DFT results

1. bare InP(110), surface In atom (bonded to 3 P, and to Cl of the adsorbate; 0.5 Å below the adsorbate-free surface's top heavy atom) beside intact adsorbed SiMe3Cl, coverage 0.68 per nm²: r2SCAN ΔSCF on r2SCAN+rVV10 geometries (remark: its lab check passed, but had no case like this) ΔE_B(In 3d5/2) relative to the substrate line 0.25 eV, ΔBE_initial(In 3d5/2) vs. substrate peak 0.06 eV, final-state contribution to the In 3d5/2 core-level shift relative to the substrate peak 0.19 eV
2. bare a-InGaZnO4, In atom (bonded to O of the surface) of adsorbed InCp (with a ligand detached from its metal), surface coverage 0.86 nm⁻²: r2SCAN ΔSCF on r2SCAN+rVV10 geometries (remark: not checked against measurements; one small patch, and a learned potential made the glass; partly dissociated, with a bond stretched by over 18%) core-level In 3d5/2 binding-energy shift (relative to In bonded to 5 C in gaseous InCp) 0.37 eV, initial-state part of the In 3d5/2 shift (relative to In bonded to 5 C in gaseous InCp) 1.50 eV, final-state (screening) part of the In 3d5/2 shift (relative to In bonded to 5 C in gaseous InCp) -1.13 eV
3. bare InAs(110), In atom (in C2H6In; bonded to 2 C, and to As of the surface) of the adsorbed product of the step InMe3 → InMe2* + Me*, coverage 0.64 per nm²: r2SCAN ΔSCF on r2SCAN+rVV10 geometries (remark: its lab check passed, but had no case like this; the product may have lower forms) ΔE_B(In 3d5/2) relative to the substrate line 0.61 eV, ΔBE_initial(In 3d5/2) vs. substrate peak 0.01 eV, final-state contribution to the In 3d5/2 core-level shift relative to the substrate peak 0.60 eV
4. hydroxylated rutile SnO2(110) (OH_t 4.7 nm⁻², OH_br 4.7 nm⁻²), In atom (in CH3In; bonded to C, and to 4 O of the surface) of the adsorbed product of the step O-H* + O-InMe2* → (O)2InMe* + CH4 (earlier: InMe3 binds at O-H and loses Me as CH4), surface coverage 0.78 nm⁻²: HSE06 ΔSCF on r2SCAN+rVV10 geometries (remark: not checked against measurements; the product may have lower forms) XPS chemical shift of In 3d5/2 referenced to In bound to 3 C in gaseous In(CH3)3 -0.10 eV
5. bare α-Al2O3 (0001) substrate, In atom (bonded to 3 Cl, and to 3 O of the surface) of intact adsorbed InCl3, surface coverage 0.73 nm⁻²: HSE06 ΔSCF on r2SCAN+rVV10 geometries (remark: not checked against measurements) shift in In 3d5/2 core ionisation energy relative to indium attached to 3 Cl in InCl3 gas -2.06 eV
6. pristine bixbyite-type In2O3(111), surface In atom (bonded to 5 O, and to O of the adsorbate; 0.9 Å below the adsorbate-free surface's top heavy atom) beside intact adsorbed acetic acid, surface coverage 0.56 nm⁻²: PBEsol ΔSCF on r2SCAN+rVV10 geometries (remark: at best metastable, as a reacted form is lower) ΔE_B(In 3d5/2) relative to the substrate line -0.20 eV
7. hydroxylated monoclinic HfO2(-111), with 2.3 terminal OH and 2.3 bridging OH per nm², In atom (in C2H6In; bonded to 2 C, and to 2 O of the surface) of the adsorbed product of the step O-H* + InMe3 → O-InMe2* + CH4, coverage 0.76 per nm²: HSE06 ΔSCF on r2SCAN+rVV10 geometries (remark: not checked against measurements; the product may have lower forms) XPS chemical shift of In 3d5/2 referenced to In bound to 3 C in gaseous In(CH3)3 -0.89 eV
8. fluorinated wurtzite ZnO(10-10), with 11.9 F per nm², In atom (in C2H6In; bonded to 2 C, and to O and F of the surface) of reacted InMe3 (split into C2H6In (on F and O) and CH3 (on Zn)), coverage 0.75 per nm²: r2SCAN ΔSCF on r2SCAN+rVV10 geometries (remark: not checked against measurements; the surface is metastable, as it has a lower form; other products may be lower) XPS chemical shift of In 3d5/2 referenced to In bound to 3 C in gaseous In(CH3)3 0.82 eV, In 3d5/2 ΔBE (initial state) relative to In bonded to 3 C in gaseous trimethylindium (TMIn) 1.90 eV, core-hole screening contribution to the In 3d5/2 BE shift, referenced to In bonded to 3 C in gaseous TMI -1.08 eV
9. (2×1)-reconstructed Ge(100) surface with each dimer atom capped by one H, In atom (in C2H6In; bonded to 2 C, and to Ge of the surface) of the adsorbed product of the step Ge-H* + InMe3 → Ge-InMe2* + CH4, surface coverage 0.78 nm⁻²: PBEsol ΔSCF on r2SCAN+rVV10 geometries (remark: not checked against measurements; the product may have lower forms) XPS chemical shift of In 3d5/2 referenced to In bound to 3 C in gaseous In(CH3)3 -1.40 eV